First-principles data

Within r2SCAN+rVV10, Ba₆PoSe₅ (space group C2/m) is found to have a calculated band gap of 2.1 eV.
Within HSE06, K₆Br₅F (space group C2/m) is found to have a calculated band gap of 5.6 eV.
La4Pd3Ag (space group Pmm2) was studied in r2SCAN, where its calculated band gap equals 0.0 eV.
K3Ag2CdBr9 (space group P-3m1) was studied in r2SCAN+rVV10, where its calculated band gap equals 0.0 eV.
Within r2SCAN, Ru₅Ga₆ (space group Immm) is found to have a calculated band gap of 0.0 eV.
RbSn₂Cl₅ (space group I4/mcm) was studied in HSE06, where its calculated band gap equals 3.8 eV.
CaFe(SO₄)₂ (space group C2/m) was studied in r2SCAN+U, where its calculated band gap equals 3.3 eV.
Within r2SCAN+rVV10, CsKTe (space group P4/nmm) is found to have a calculated band gap of 2.5 eV.